Within PET-OMAD-S (machine-learned potential), Sn2ZrTiS4Se4 in P-1 (remark: doubtful: it includes the strain energy of another functional's geometry) is found to have an E$_{mix}$ (ref. SnZrS$_2$Se$_2$ and SnTiS$_2$Se$_2$, both C2/m) of 4.504 meV atom⁻¹.